Simulation summary

formula	space group	case	theory	result
Ga$_{3}$AsS$_{3}$	Cm, No. 8	temperature: 300	Boltzmann equation in PET-MAD, on a structure that the potential relaxed and DFT didn't	MLIP-BTE ⟨κ$_{lat}$⟩ at 300 K 12.32 W/m-K; largest principal value of the lattice thermal conductivity tensor at 300 K (machine learning interatomic potential, phonon BTE) 16.28 W/m-K; smallest eigenvalue of κ$_{lat}$ (ML potential, phonon BTE, T = 300 K) 7.66 W/m-K; ratio of κ$_{L}$ along the most conductive direction to that along the least conductive at 300 K (Boltzmann transport, ML interatomic potential) 2.13; isotropic average of κ$_{l}$ at 300 K in the absence of isotopic disorder (MLFF-based Boltzmann transport calculation) 12.51 W/m-K; MLIP-BTE average phonon linewidth normalized by frequency at 300 K 0.86 %
Mg3SeS2	Imm2	temperature: 300	Boltzmann equation in PET-MAD, on a structure that the potential relaxed and DFT didn't	MLIP-BTE ⟨κ$_{lat}$⟩ at 300 K 17.66 W/m-K; largest principal value of the lattice thermal conductivity tensor at 300 K (machine learning interatomic potential, phonon BTE) 22.19 W/m-K; smallest eigenvalue of κ$_{lat}$ (ML potential, phonon BTE, T = 300 K) 15.10 W/m-K; ratio of κ$_{L}$ along the most conductive direction to that along the least conductive at 300 K (Boltzmann transport, ML interatomic potential) 1.47; isotropic average of κ$_{l}$ at 300 K in the absence of isotopic disorder (MLFF-based Boltzmann transport calculation) 18.86 W/m-K; MLIP-BTE average phonon linewidth normalized by frequency at 300 K 0.63 %
Sr$_{2}$BiI	R$\bar{3}$m, No. 166	temperature: 300	Boltzmann equation in PET-MAD, on a structure that the potential relaxed and DFT didn't	MLIP-BTE ⟨κ$_{lat}$⟩ at 300 K 0.58 W/m-K; largest principal value of the lattice thermal conductivity tensor at 300 K (machine learning interatomic potential, phonon BTE) 0.60 W/m-K; smallest eigenvalue of κ$_{lat}$ (ML potential, phonon BTE, T = 300 K) 0.56 W/m-K; ratio of κ$_{L}$ along the most conductive direction to that along the least conductive at 300 K (Boltzmann transport, ML interatomic potential) 1.06; isotropic average of κ$_{l}$ at 300 K in the absence of isotopic disorder (MLFF-based Boltzmann transport calculation) 0.58 W/m-K; MLIP-BTE average phonon linewidth normalized by frequency at 300 K 5.07 %
Cs3BaGaTe4	P-43n	temperature: 300	Boltzmann equation in PET-MAD, on a structure that the potential relaxed and DFT didn't	MLIP-BTE ⟨κ$_{lat}$⟩ at 300 K 0.47 W/m-K; largest principal value of the lattice thermal conductivity tensor at 300 K (machine learning interatomic potential, phonon BTE) 0.47 W/m-K; smallest eigenvalue of κ$_{lat}$ (ML potential, phonon BTE, T = 300 K) 0.47 W/m-K; ratio of κ$_{L}$ along the most conductive direction to that along the least conductive at 300 K (Boltzmann transport, ML interatomic potential) 1.00; isotropic average of κ$_{l}$ at 300 K in the absence of isotopic disorder (MLFF-based Boltzmann transport calculation) 0.47 W/m-K; MLIP-BTE average phonon linewidth normalized by frequency at 300 K 3.56 %
Be3WN4	Pmn21	temperature: 300	Boltzmann equation in PET-MAD, on a structure that the potential relaxed and DFT didn't	MLIP-BTE ⟨κ$_{lat}$⟩ at 300 K 34.35 W/m-K; largest principal value of the lattice thermal conductivity tensor at 300 K (machine learning interatomic potential, phonon BTE) 38.61 W/m-K; smallest eigenvalue of κ$_{lat}$ (ML potential, phonon BTE, T = 300 K) 30.96 W/m-K; ratio of κ$_{L}$ along the most conductive direction to that along the least conductive at 300 K (Boltzmann transport, ML interatomic potential) 1.25; isotropic average of κ$_{l}$ at 300 K in the absence of isotopic disorder (MLFF-based Boltzmann transport calculation) 35.40 W/m-K; MLIP-BTE average phonon linewidth normalized by frequency at 300 K 0.50 %
Fe3Al2Si3	P-1	temperature: 300	Boltzmann equation in PET-MAD, on a structure that the potential relaxed and DFT didn't	MLIP-BTE ⟨κ$_{lat}$⟩ at 300 K 9.81 W/m-K; largest principal value of the lattice thermal conductivity tensor at 300 K (machine learning interatomic potential, phonon BTE) 10.81 W/m-K; smallest eigenvalue of κ$_{lat}$ (ML potential, phonon BTE, T = 300 K) 8.84 W/m-K; ratio of κ$_{L}$ along the most conductive direction to that along the least conductive at 300 K (Boltzmann transport, ML interatomic potential) 1.22; isotropic average of κ$_{l}$ at 300 K in the absence of isotopic disorder (MLFF-based Boltzmann transport calculation) 9.89 W/m-K; MLIP-BTE average phonon linewidth normalized by frequency at 300 K 0.85 %
AgGa$_{3}$As$_{2}$Se$_{2}$	P$\bar{4}$m2, No. 115	temperature: 300, grain: 50	Boltzmann equation in PET-MAD, on a structure that the potential relaxed and DFT didn't	MLIP-BTE ⟨κ$_{lat}$⟩ at 300 K 2.94 W/m-K; isotropic average of κ$_{l}$ at 300 K in the absence of isotopic disorder (MLFF-based Boltzmann transport calculation) 2.97 W/m-K; MLIP-BTE average phonon linewidth normalized by frequency at 300 K 2.19 %; wave-like tunneling fraction of κ$_{L}$ at 300 K from the Boltzmann transport equation with a machine learning potential 3.72 %; fractional four-phonon scattering rate Γ$_{4}$/Γ$_{tot}$ of heat-carrying phonons at 300 K from the Boltzmann transport equation (BTE) using an ML interatomic potential 16.9 %; cutoff MFP giving half of the total lattice thermal conductivity at 300 K by the BTE with a machine-learned force field 18.8 nm
tetragonal ZnF$_{2}$	-	temperature: 300	Boltzmann equation in PET-MAD, on a structure that the potential relaxed and DFT didn't	MLIP-BTE ⟨κ$_{lat}$⟩ at 300 K 7.29 W/m-K; largest principal value of the lattice thermal conductivity tensor at 300 K (machine learning interatomic potential, phonon BTE) 8.77 W/m-K; smallest eigenvalue of κ$_{lat}$ (ML potential, phonon BTE, T = 300 K) 6.54 W/m-K; ratio of κ$_{L}$ along the most conductive direction to that along the least conductive at 300 K (Boltzmann transport, ML interatomic potential) 1.34; isotropic average of κ$_{l}$ at 300 K in the absence of isotopic disorder (MLFF-based Boltzmann transport calculation) 7.36 W/m-K; MLIP-BTE average phonon linewidth normalized by frequency at 300 K 3.50 %
Ag$_{4}$Ni$_{2}$Te$_{2}$O$_{9}$	P1, No. 1	temperature: 300	Boltzmann equation in PET-OMat, on a structure that the potential relaxed and DFT didn't	MLIP-BTE ⟨κ$_{lat}$⟩ at 300 K 1.58 W/m-K; largest principal value of the lattice thermal conductivity tensor at 300 K (machine learning interatomic potential, phonon BTE) 2.06 W/m-K; smallest eigenvalue of κ$_{lat}$ (ML potential, phonon BTE, T = 300 K) 0.69 W/m-K; ratio of κ$_{L}$ along the most conductive direction to that along the least conductive at 300 K (Boltzmann transport, ML interatomic potential) 2.97; isotropic average of κ$_{l}$ at 300 K in the absence of isotopic disorder (MLFF-based Boltzmann transport calculation) 1.59 W/m-K; MLIP-BTE average phonon linewidth normalized by frequency at 300 K 3.08 %
Li2PtO3	C2/m	temperature: 300	Boltzmann equation in PET-MAD, on a structure that the potential relaxed and DFT didn't	MLIP-BTE ⟨κ$_{lat}$⟩ at 300 K 3.56 W/m-K; largest principal value of the lattice thermal conductivity tensor at 300 K (machine learning interatomic potential, phonon BTE) 4.41 W/m-K; smallest eigenvalue of κ$_{lat}$ (ML potential, phonon BTE, T = 300 K) 2.33 W/m-K; ratio of κ$_{L}$ along the most conductive direction to that along the least conductive at 300 K (Boltzmann transport, ML interatomic potential) 1.89; isotropic average of κ$_{l}$ at 300 K in the absence of isotopic disorder (MLFF-based Boltzmann transport calculation) 3.57 W/m-K; MLIP-BTE average phonon linewidth normalized by frequency at 300 K 6.69 %
CsLaZnTe$_{3}$	Cmcm, No. 63	temperature: 300	Boltzmann equation in PET-MAD, on a structure that the potential relaxed and DFT didn't	MLIP-BTE ⟨κ$_{lat}$⟩ at 300 K 0.67 W/m-K; largest principal value of the lattice thermal conductivity tensor at 300 K (machine learning interatomic potential, phonon BTE) 1.13 W/m-K; smallest eigenvalue of κ$_{lat}$ (ML potential, phonon BTE, T = 300 K) 0.22 W/m-K; ratio of κ$_{L}$ along the most conductive direction to that along the least conductive at 300 K (Boltzmann transport, ML interatomic potential) 5.11; isotropic average of κ$_{l}$ at 300 K in the absence of isotopic disorder (MLFF-based Boltzmann transport calculation) 0.67 W/m-K; MLIP-BTE average phonon linewidth normalized by frequency at 300 K 3.36 %
CsHgGaTe$_{3}$	C2/c, No. 15	temperature: 300	Boltzmann equation in PET-MAD, on a structure that the potential relaxed and DFT didn't	MLIP-BTE ⟨κ$_{lat}$⟩ at 300 K 0.34 W/m-K; largest principal value of the lattice thermal conductivity tensor at 300 K (machine learning interatomic potential, phonon BTE) 0.41 W/m-K; smallest eigenvalue of κ$_{lat}$ (ML potential, phonon BTE, T = 300 K) 0.22 W/m-K; ratio of κ$_{L}$ along the most conductive direction to that along the least conductive at 300 K (Boltzmann transport, ML interatomic potential) 1.81; isotropic average of κ$_{l}$ at 300 K in the absence of isotopic disorder (MLFF-based Boltzmann transport calculation) 0.35 W/m-K; MLIP-BTE average phonon linewidth normalized by frequency at 300 K 5.20 %
VOF$_{3}$	I4$_{1}$/a, No. 88	temperature: 300	Boltzmann equation in PET-MAD, on a structure that the potential relaxed and DFT didn't	MLIP-BTE ⟨κ$_{lat}$⟩ at 300 K 0.86 W/m-K; largest principal value of the lattice thermal conductivity tensor at 300 K (machine learning interatomic potential, phonon BTE) 1.02 W/m-K; smallest eigenvalue of κ$_{lat}$ (ML potential, phonon BTE, T = 300 K) 0.54 W/m-K; ratio of κ$_{L}$ along the most conductive direction to that along the least conductive at 300 K (Boltzmann transport, ML interatomic potential) 1.90; isotropic average of κ$_{l}$ at 300 K in the absence of isotopic disorder (MLFF-based Boltzmann transport calculation) 0.86 W/m-K; MLIP-BTE average phonon linewidth normalized by frequency at 300 K 5.10 %
Cs2ZnSiTe4	C2/c	temperature: 300	Boltzmann equation in PET-MAD, on a structure that the potential relaxed and DFT didn't	MLIP-BTE ⟨κ$_{lat}$⟩ at 300 K 0.36 W/m-K; largest principal value of the lattice thermal conductivity tensor at 300 K (machine learning interatomic potential, phonon BTE) 0.42 W/m-K; smallest eigenvalue of κ$_{lat}$ (ML potential, phonon BTE, T = 300 K) 0.25 W/m-K; ratio of κ$_{L}$ along the most conductive direction to that along the least conductive at 300 K (Boltzmann transport, ML interatomic potential) 1.63; isotropic average of κ$_{l}$ at 300 K in the absence of isotopic disorder (MLFF-based Boltzmann transport calculation) 0.36 W/m-K; MLIP-BTE average phonon linewidth normalized by frequency at 300 K 3.52 %
NaV4O10F	Fmm2	temperature: 300	Boltzmann equation in PET-MAD, on a structure that the potential relaxed and DFT didn't	MLIP-BTE ⟨κ$_{lat}$⟩ at 300 K 1.57 W/m-K; largest principal value of the lattice thermal conductivity tensor at 300 K (machine learning interatomic potential, phonon BTE) 2.32 W/m-K; smallest eigenvalue of κ$_{lat}$ (ML potential, phonon BTE, T = 300 K) 0.73 W/m-K; ratio of κ$_{L}$ along the most conductive direction to that along the least conductive at 300 K (Boltzmann transport, ML interatomic potential) 3.15; isotropic average of κ$_{l}$ at 300 K in the absence of isotopic disorder (MLFF-based Boltzmann transport calculation) 1.57 W/m-K; MLIP-BTE average phonon linewidth normalized by frequency at 300 K 6.30 %
BeZn$_{2}$GeP$_{2}$Se$_{2}$	Pmc2$_{1}$, No. 26	temperature: 300	Boltzmann equation in PET-MAD, on a structure that the potential relaxed and DFT didn't	MLIP-BTE ⟨κ$_{lat}$⟩ at 300 K 21.57 W/m-K; largest principal value of the lattice thermal conductivity tensor at 300 K (machine learning interatomic potential, phonon BTE) 24.99 W/m-K; smallest eigenvalue of κ$_{lat}$ (ML potential, phonon BTE, T = 300 K) 16.93 W/m-K; ratio of κ$_{L}$ along the most conductive direction to that along the least conductive at 300 K (Boltzmann transport, ML interatomic potential) 1.48; isotropic average of κ$_{l}$ at 300 K in the absence of isotopic disorder (MLFF-based Boltzmann transport calculation) 23.36 W/m-K; MLIP-BTE average phonon linewidth normalized by frequency at 300 K 0.69 %
CsCuO	Cmcm, No. 63	temperature: 300	Boltzmann equation in PET-MAD, on a structure that the potential relaxed and DFT didn't	MLIP-BTE ⟨κ$_{lat}$⟩ at 300 K 1.04 W/m-K; largest principal value of the lattice thermal conductivity tensor at 300 K (machine learning interatomic potential, phonon BTE) 1.90 W/m-K; smallest eigenvalue of κ$_{lat}$ (ML potential, phonon BTE, T = 300 K) 0.51 W/m-K; ratio of κ$_{L}$ along the most conductive direction to that along the least conductive at 300 K (Boltzmann transport, ML interatomic potential) 3.71; isotropic average of κ$_{l}$ at 300 K in the absence of isotopic disorder (MLFF-based Boltzmann transport calculation) 1.05 W/m-K; MLIP-BTE average phonon linewidth normalized by frequency at 300 K 7.84 %
AgSr4Dy4Cu2AuTe6Se6	Pm	temperature: 300	Boltzmann equation in PET-OMat, on a structure that the potential relaxed and DFT didn't	MLIP-BTE ⟨κ$_{lat}$⟩ at 300 K 0.46 W/m-K; largest principal value of the lattice thermal conductivity tensor at 300 K (machine learning interatomic potential, phonon BTE) 0.70 W/m-K; smallest eigenvalue of κ$_{lat}$ (ML potential, phonon BTE, T = 300 K) 0.28 W/m-K; ratio of κ$_{L}$ along the most conductive direction to that along the least conductive at 300 K (Boltzmann transport, ML interatomic potential) 2.49; isotropic average of κ$_{l}$ at 300 K in the absence of isotopic disorder (MLFF-based Boltzmann transport calculation) 0.46 W/m-K; MLIP-BTE average phonon linewidth normalized by frequency at 300 K 5.90 %
MgSi$_{10}$C$_{10}$	P$\bar{3}$m1, No. 164	temperature: 300	Boltzmann equation in PET-MAD, on a structure that the potential relaxed and DFT didn't	MLIP-BTE ⟨κ$_{lat}$⟩ at 300 K 118.59 W/m-K; isotropic average of κ$_{l}$ at 300 K in the absence of isotopic disorder (MLFF-based Boltzmann transport calculation) 137.62 W/m-K; MLIP-BTE average phonon linewidth normalized by frequency at 300 K 0.24 %; wave-like tunneling fraction of κ$_{L}$ at 300 K from the Boltzmann transport equation with a machine learning potential 0.95 %; fractional four-phonon scattering rate Γ$_{4}$/Γ$_{tot}$ of heat-carrying phonons at 300 K from the Boltzmann transport equation (BTE) using an ML interatomic potential 2.5 %; cutoff MFP giving half of the total lattice thermal conductivity at 300 K by the BTE with a machine-learned force field 114.3 nm
BaCu$_{2}$GeO$_{4}$	I4$_{1}$/acd, No. 142	temperature: 300	Boltzmann equation in PET-MAD, on a structure that the potential relaxed and DFT didn't	MLIP-BTE ⟨κ$_{lat}$⟩ at 300 K 1.49 W/m-K; largest principal value of the lattice thermal conductivity tensor at 300 K (machine learning interatomic potential, phonon BTE) 2.01 W/m-K; smallest eigenvalue of κ$_{lat}$ (ML potential, phonon BTE, T = 300 K) 1.23 W/m-K; ratio of κ$_{L}$ along the most conductive direction to that along the least conductive at 300 K (Boltzmann transport, ML interatomic potential) 1.64; isotropic average of κ$_{l}$ at 300 K in the absence of isotopic disorder (MLFF-based Boltzmann transport calculation) 1.49 W/m-K; MLIP-BTE average phonon linewidth normalized by frequency at 300 K 4.16 %
hexagonal barium nickelate	No. 194	temperature: 300	Boltzmann equation in PET-MAD, on a structure that the potential relaxed and DFT didn't	MLIP-BTE ⟨κ$_{lat}$⟩ at 300 K 18.04 W/m-K; largest principal value of the lattice thermal conductivity tensor at 300 K (machine learning interatomic potential, phonon BTE) 47.41 W/m-K; smallest eigenvalue of κ$_{lat}$ (ML potential, phonon BTE, T = 300 K) 3.35 W/m-K; ratio of κ$_{L}$ along the most conductive direction to that along the least conductive at 300 K (Boltzmann transport, ML interatomic potential) 14.14; isotropic average of κ$_{l}$ at 300 K in the absence of isotopic disorder (MLFF-based Boltzmann transport calculation) 19.16 W/m-K; MLIP-BTE average phonon linewidth normalized by frequency at 300 K 1.27 %
BeAl2Te4	Amm2	temperature: 300	Boltzmann equation in PET-MAD, on a structure that the potential relaxed and DFT didn't	MLIP-BTE ⟨κ$_{lat}$⟩ at 300 K 4.32 W/m-K; largest principal value of the lattice thermal conductivity tensor at 300 K (machine learning interatomic potential, phonon BTE) 7.32 W/m-K; smallest eigenvalue of κ$_{lat}$ (ML potential, phonon BTE, T = 300 K) 2.23 W/m-K; ratio of κ$_{L}$ along the most conductive direction to that along the least conductive at 300 K (Boltzmann transport, ML interatomic potential) 3.29; isotropic average of κ$_{l}$ at 300 K in the absence of isotopic disorder (MLFF-based Boltzmann transport calculation) 4.49 W/m-K; MLIP-BTE average phonon linewidth normalized by frequency at 300 K 1.30 %
YHfCON$_{3}$	P$\bar{3}$m1, No. 164	temperature: 300	Boltzmann equation in PET-MAD, on a structure that the potential relaxed and DFT didn't	MLIP-BTE ⟨κ$_{lat}$⟩ at 300 K 4.37 W/m-K; largest principal value of the lattice thermal conductivity tensor at 300 K (machine learning interatomic potential, phonon BTE) 5.32 W/m-K; smallest eigenvalue of κ$_{lat}$ (ML potential, phonon BTE, T = 300 K) 2.48 W/m-K; ratio of κ$_{L}$ along the most conductive direction to that along the least conductive at 300 K (Boltzmann transport, ML interatomic potential) 2.15; isotropic average of κ$_{l}$ at 300 K in the absence of isotopic disorder (MLFF-based Boltzmann transport calculation) 4.37 W/m-K; MLIP-BTE average phonon linewidth normalized by frequency at 300 K 3.37 %
YSi3O	P-3m1	temperature: 300	Boltzmann equation in PET-MAD, on a structure that the potential relaxed and DFT didn't	MLIP-BTE ⟨κ$_{lat}$⟩ at 300 K 20.09 W/m-K; largest principal value of the lattice thermal conductivity tensor at 300 K (machine learning interatomic potential, phonon BTE) 25.92 W/m-K; smallest eigenvalue of κ$_{lat}$ (ML potential, phonon BTE, T = 300 K) 8.42 W/m-K; ratio of κ$_{L}$ along the most conductive direction to that along the least conductive at 300 K (Boltzmann transport, ML interatomic potential) 3.08; isotropic average of κ$_{l}$ at 300 K in the absence of isotopic disorder (MLFF-based Boltzmann transport calculation) 20.50 W/m-K; MLIP-BTE average phonon linewidth normalized by frequency at 300 K 0.76 %